{"formula": "gaseous Ir(CH2CHCH2)(SiH2Cl)Cl(CO)2", "xc": "ωB97X-D3(BJ)", "μ_tot [D]": 3.03}
{"formula": "an extra Rh atom in densified amorphous SiO2", "case": "charge +1, mean over cells", "xc": "HSE06 on r2SCAN geometries", "remark": "not checked against measurements; the glass is a bond-switching model", "migration energy barrier to a distance of 10 Å, referenced to the lowest site [eV]": 0.99}
{"formula": "MgO", "case": "F_{O}–F_{O}, charge +1, spin 1/2, about D2h symmetry, nucleus: O with 6 Mg at 2.09 to 2.14 Å, 2.09 Å from the atom with the most spin, mean of 4 alike", "xc": "PBEsol on HSE06 geometries", "remark": "this charge is never the stable one; the sign means little, as η is near 1", "¹⁷O quadrupole coupling constant [MHz]": -0.51}
{"formula": "amorphous In-Ga-Zn oxide (In:Ga:Zn = 2:3:1)", "case": "O atom (bonded to 1 In, 1 Ga and 1 Zn; 3.05 Å from the defect) at an O vacancy holding one H (charge -1; as H on metal; the missing O was bonded to 1 In, 2 Ga and 1 Zn; nearest metals Ga at 1.6 Å, Ga at 1.8 Å, Zn at 2.5 Å, In at 2.8 Å and Ga at 3.3 Å)", "xc": "HSE06 on r2SCAN geometries", "remark": "such values missed their lab check; a learned potential made the glass; metals trap two of the electrons, and in HSE06 such forms are almost never as stable as charge +1", "NQCC C_Q for ¹⁷O [MHz]": 4.81}
{"formula": "amorphous indium gallium oxide with an atomic In:Ga ratio of 1:1", "case": "O atom (neighbours Ga at 1.87 Å (which has 4 O), Ga at 2.00 Å (5 O), In at 2.11 Å (4 O), In at 2.56 Å (5 O)), defect-free quenched configuration #5, spectral broadening 1 eV, measured ZnO peak used as the energy calibration standard", "xc": "r2SCAN with half a core hole", "remark": "such values missed their lab check; a learned potential made the glass", "X-ray absorption onset E_onset at the O K edge (0.25 Mb criterion) [eV]": 531.63, "absorption-weighted mean photon energy ⟨E⟩ at the O K edge from 528 to 548 eV [eV]": 538.90, "O K-edge XANES peak energy (peak 1 of 3) [eV]": 534.3, "hν at the 2nd of 3 O K-edge absorption maxima [eV]": 536.5, "position of the 3rd of 3 oxygen K-edge X-ray absorption peaks [eV]": 538.9}
{"formula": "wet-etch step in which HF in water breaks the Zr-O bond of the ZrO2 cluster model Zr(OH)3-OZr(OH)3", "case": "without additional explicit water molecules, etchant 1 mol L⁻¹, route in which the metal binds the incoming group first", "xc": "LC-ωPBE-D3(BJ)/SMD//B3LYP-D4", "remark": "this method missed its lab check; includes the metal's uptake of water; the metal may hold too few waters; forms with a further bridge, which can be much lower, were left out", "free energy of the product complex with respect to the isolated reactants at 25 °C [kJ mol⁻¹]": -24.1}
{"formula": "SiO2 on a 4H-SiC(11-20) substrate", "case": "Si atom (bonded to 3 O at 1.62 to 1.63 Å and 1 Si at 2.35 Å; 1.3 Å from the defect's centre; 5.1 Å into the amorphous SiO2 from the interface) at an O vacancy (charge 0; 4.4 Å into the amorphous SiO2 from the interface) in a stack", "xc": "HSE06 ΔSCF", "remark": "atoms' shifts narrowly missed their lab check; one small model of the interface; the frozen core made Si's shifts 12% too large in test molecules; includes this model's interface dipole", "Si 2p XPS chemical shift from the mean binding energy in the defect-free 4H-SiC interior [eV]": 1.70}
{"formula": "hydroxylated α-Al2O3(0001), with 15.3 bridging OH per nm²", "case": "band of the bend of OH bonded to two Al (mixed with the bend of OH bonded to two Al and Ti; the 2nd highest in wavenumber of 3 such; one mode per cell) at the reacting site after the step O-SiMe3* + TiCl4 → O-TiCl3* + SiMe3Cl (earlier: SiMe3(NMe2) binds at O-H and loses NMe2 as HNMe2), 1.4 nm² cell", "xc": "rev-vdW-DF2", "remark": "not checked against measurements; the product may have lower forms; less sure, as it couples to atoms that were held", "I_IR per cell (E ⊥ surface) [km/mol]": 17}
{"formula": "3C-SiC", "sg": "F-43m", "case": "Mn on Si's site, 3C polytype, charge 0, spin 3/2, about Cs symmetry, nucleus: Si with 4 C at 1.88 to 1.89 Å, 3.09 Å from the atom with the most spin, mean of 2 alike, the lower in isotropic coupling's size of 2 such", "xc": "HSE06", "remark": "the isotropic part lacks core polarization", "²⁹Si Fermi contact term [MHz]": -10.4, "anisotropic ²⁹Si hyperfine constant b (A∥ = a + 2b) [MHz]": -0.75}
{"formula": "amorphous InGa3Zn2O8 with an amorphous HfO2 overlayer", "case": "O atom (bonded to 1 H at 0.97 Å and 2 Hf at 2.15 to 2.18 Å; bonded to the added H; 0.1 Å into the amorphous InGa3Zn2O8 from the interface) at an O vacancy with added 2 H (charge +4; 1.0 Å into the amorphous HfO2 from the interface) in a stack", "xc": "r2SCAN ΔSCF on HSE06 geometries", "remark": "atoms' shifts narrowly missed their lab check; one small model of the interface; includes a wider rearrangement of the stack; the passivant doesn't stay bonded at the defect", "O 1s chemical shift relative to the same atom in the absence of the defect [eV]": 2.57}
{"formula": "amorphous Si2N2O with 1.7 NH2, 3.4 OH and 3.4 NH per nm²", "case": "O atom (bonded to C, and to Si of the surface) of intact adsorbed hexafluoroacetylacetone (enol), coverage 0.85 per nm²", "xc": "PBEsol ΔSCF on r2SCAN+rVV10 geometries", "remark": "not checked against measurements; one small patch, and a learned potential made the glass; the surface is metastable, as it has a lower form; at best metastable, as a reacted form is lower", "ΔE_B(O 1s) vs. O bonded to C in gas-phase Hhfac [eV]": -1.69}
{"formula": "GeO2 (amorphous)", "case": "one HF molecule, at one cell's bottleneck, in a ring of 9 Ge and 9 O atoms, centred 2.08 Å from the nearest atom of the undisturbed glass, closest contact H to O 2.19 Å, at the transition state", "xc": "r2SCAN+rVV10", "remark": "a learned potential made the glass", "harmonic wavenumber ν̃ of the highest-frequency guest mode in a rigid glass matrix [cm-1]": 3880, "harmonic vibrational frequency of the guest's 2nd highest mode with the glass atoms frozen [cm-1]": 500, "harmonic vibrational frequency of the guest's 3rd highest mode with the glass atoms frozen [cm-1]": 220, "4th highest harmonic frequency from the guest-only partial Hessian [cm-1]": 120, "5th highest harmonic frequency from the guest-only partial Hessian [cm-1]": 110}
{"formula": "orthorhombic TiSi", "sg": "#62", "case": "isolated 1.45 nm thick (010) slab, 8-layer slab", "xc": "RPBE on rescaled r2SCAN geometries", "remark": "not checked against measurements", "excess energy with respect to bulk at 0 K [eV/atom]": 0.225, "excess energy normalized by the nominal surface area at 0 K [J m⁻²]": 1.74}
{"formula": "perovskite PbTiO3", "case": "stress-free, space group P4mm", "xc": "r2SCAN+rVV10", "remark": "not checked against measurements", "shortest pseudocubic lattice constant [Å]": 3.875, "middle pseudocubic lattice constant [Å]": 3.875, "longest pseudocubic lattice constant [Å]": 4.217, "V_cell/Z [Å3]": 63.33, "max. displacement from ideal site [Å]": 0.51}
{"formula": "theta-TaN", "sg": "P-6m2", "case": "Mo on Ta's site next to a vacancy of Ta, in the lowest form on its migration path", "xc": "RPBE", "remark": "a rival form or path lies close; not checked against measurements", "lowest eigenvalue of the elastic dipole tensor (positive for lattice expansion) [eV]": -23.4, "intermediate eigenvalue of the elastic dipole tensor (positive for lattice expansion) [eV]": -5.9, "largest eigenvalue of the defect force-dipole tensor (positive when the defect expands the lattice) [eV]": -5.6}
{"formula": "silicon at the Σ13 (431)[-111] symmetric tilt boundary of face-centered cubic Cu", "case": "Cu substitutional site, 2.2 Å off the boundary plane, 1 solute/0.98 nm²", "xc": "r2SCAN", "remark": "this method missed its lab check", "dopant or impurity segregation energy, bulk Cu substitutional site as zero (negative if trapped) [eV]": -0.19}
{"formula": "gaseous Ni(CO)3(PMe3)", "case": "name: tricarbonyl(trimethylphosphine)nickel", "xc": "binary-encounter-Bethe (BEB) theory on G0W0 levels//ωB97X-D3(BJ)", "remark": "not checked against measurements", "maximum total electron-impact ionization cross section [Å²]": 26.0, "energy of the electron-impact ionisation cross-section maximum [eV]": 87}
{"formula": "SiO2/Si0.75Ge0.25(001) strained to Si", "case": "Si dangling bond (backed by two Si and one Ge, a model of the Pb1 centre) with added H near the interface, distance from interface 1 into the Si0.75Ge0.25: 1.0 Å", "xc": "HISS", "remark": "one site in one model; shallow levels aren't counted; a lower structure may be missing", "q (E_VBM ≤ E_F ≤ E_CBM, Si0.75Ge0.25) [e]": 0.00}
{"formula": "Ge(111) with 1 ML on-top H (one per top Ge) and 0.8 O/nm² adsorbed", "case": "surface area of 1.25 nm² per cell", "xc": "HSE06//r2SCAN+rVV10", "remark": "r2SCAN+rVV10 missed its lab check on level shifts", "vacuum level offset between the modified and unmodified surfaces (modified minus unmodified), referenced to the bulk-like region of the slab [eV]": 0.08}
{"formula": "tetragonal MgF2", "case": "point defect Se_{F}", "xc": "HSE06", "remark": "the host's gap may be too narrow; not checked against measurements", "charge-state transition level (+3/+2) referenced to the VBM [eV]": 2.87, "charge-state transition level (+3/+2) under the CBM [eV]": 6.59, "charge-state transition level (+2/+1) referenced to the VBM [eV]": 3.24, "charge-state transition level (+2/+1) under the CBM [eV]": 6.23, "charge-state transition level (+1/0) referenced to the VBM [eV]": 3.83, "charge-state transition level (+1/0) under the CBM [eV]": 5.64}
{"formula": "the reaction SiH2I2* → SiH2I* + I* on Si-terminated IrSi(011) (axes b < a < c) precovered with 7.6 Si per nm²", "case": "1.57 nm² cell", "xc": "rev-vdW-DF2", "remark": "not checked against measurements; the surface itself rearranges", "reaction energy with each species adsorbed separately [eV]": -1.08}
{"formula": "ZnO, layered hexagonal, buckling suppressed by constraint, Ce dopant on 4.17% and compensating V_cation on 4.17% of cation sites", "case": "stress-free, Zn44Ce2O48 SQS supercell, one configuration", "xc": "LDA", "remark": "the same calculation in HSE06 missed its lab check", "theoretical band gap (counting any defect levels) [eV]": 1.1}
{"formula": "amorphous In-Ga oxide (In:Ga = 1:5)", "case": "defect-free, quenched sample 6", "xc": "LAK ΔSCF on r2SCAN geometries", "remark": "such values missed their lab check; a learned potential made the glass", "shift in mean XPS binding energy difference (O 1s − In 3d), referenced to crystalline In2O3 [eV]": 0.21, "shift in mean XPS binding energy difference (O 1s − Ga 2p), referenced to crystalline β-phase Ga2O3 [eV]": -0.09}
{"formula": "molybdenum substituted for aluminum at the coincidence interface of RuAl(110) and oxygen-terminated alpha-quartz SiO2(0001)", "case": "solute coverage 1 atom per 1.26 nm², 10:6 coincidence cell, 0° rotation, SiO2 strained 1.1% and -1%", "xc": "r2SCAN", "remark": "not checked against measurements; an idealized interface, with no sites tried inside the SiO2; the partner has distorted; may not be fully relaxed; the host has moments that may be an artifact; the interface was relaxed in a higher electronic state", "min E_seg vs. substitutional solute in bulk RuAl (E_seg < 0: segregation favored) [eV]": 0.49}
{"formula": "gaseous PtH(CH3)3(CO)2", "xc": "ωB97X-D3(BJ)", "μ_tot [D]": 1.36}
{"formula": "amorphous Ga2O3", "case": "O atom (bonded to 3 Ga; 3.49 Å from the defect) at an O vacancy holding two H (charge 0; as two H on metals; the missing O was bonded to 3 Ga; nearest metals Ga at 1.8 Å, Ga at 1.9 Å, Ga at 2.0 Å, Ga at 2.8 Å and Ga at 3.2 Å)", "xc": "r2SCAN", "remark": "such values missed their lab check; a learned potential made the glass", "NQCC C_Q for ¹⁷O [MHz]": 7.34, "asymmetry η_Q of the quadrupole coupling tensor": 0.33}
{"formula": "CH3CH(CH3)NH2* on Al/Cu-terminated θ-CuAl2(101)", "xc": "rev-vdW-DF2", "remark": "this method missed its lab check on binding energies", "Gibbs free energy change on adsorption (harmonic) at 200 °C and 10 Pa [eV]": 0.12, "Gibbs free energy change on adsorption (harmonic) at 300 °C and 10 Pa [eV]": 0.37, "Gibbs free energy change on adsorption (harmonic) at 400 °C and 10 Pa [eV]": 0.62}
{"formula": "aqueous [Ge(C6H5O3)(OH)5]²⁻", "case": "octahedral, singlet, ligand bound by 1 phenolic O; ligand, in any protonation state: maltolate", "xc": "B3LYP-D4/C-PCM with 12 explicit outer waters", "mean bond length from Ge to the ligand's phenolic O [Å]": 1.966, "⟨r(Ge–O_OH)⟩ [Å]": 1.910, "number of solute–outer water hydrogen bonds with the solute as donor": 3, "n_HB accepted from outer-shell waters": 10}
{"formula": "trigonal Al3Ni2", "sg": "#164", "case": "D5_13, tensile loading in the [2-1-10] direction under uniaxial stress", "xc": "r2SCAN", "small-strain Young's modulus [GPa]": 238}
{"formula": "orthorhombic (Pca2_1) Hf0.5Zr0.5O2(001) ferroelectric capacitor with Mo(110) electrodes at zero bias", "case": "8 cation planes thick, ordered alloy, bcc Mo strained to fit the film, abrupt single-domain model, polarization counted from cubic fluorite, with 1/2 O removed and 1/2 F added for each outermost cation at its top interface, polarized away from the top interface", "xc": "PBEsol on r2SCAN+rVV10 geometries", "remark": "not checked against measurements", "out-of-plane electric field in the film (negative when opposite to the polarization) [MV/cm]": 0.2}
{"formula": "N diffusion along the coincidence interface of Ru(0001) with Ta-terminated WC-type TaN(0001)", "case": "matched at 16:13 surface cells, rotated by 13.9°, TaN strained by 2.2% and 2.2%", "xc": "RPBE", "remark": "the same calculation in r2SCAN missed its lab check; an idealized interface", "activation energy for diffusion along [2-1-10] (including any defect formation energy) [eV]": 2.19, "activation energy for diffusion along [01-10] (including any defect formation energy) [eV]": 2.19, "change in diffusion activation energy from bulk to boundary (direction of lowest activation energy) [eV]": 1.31, "lowest grain-boundary diffusion activation energy relative to bulk, including the segregation energy [eV]": -1.55}
{"formula": "amorphous Ga-Zn oxide (Ga:Zn = 1:1)", "case": "Ga atom (neighbours O at 1.93, 1.94, 1.99 and 2.11 Å; H at 1.55 Å; nearest metal Ga at 2.83 Å; 1.55 Å from the defect) at interstitial H (charge -1; as H on metal; nearest metals Ga at 1.5 Å, Zn at 2.1 Å, Ga at 2.7 Å, Zn at 2.9 Å and Ga at 3.1 Å)", "xc": "LAK ΔSCF on r2SCAN geometries", "remark": "not checked against measurements; a learned potential made the glass; usually not the lowest form at this charge; without the cell's charged background, about 0.2 eV higher per unit of positive charge", "Ga 2p XPS binding energy shift vs. the mean over Ga atoms in the defect-free film [eV]": -0.44}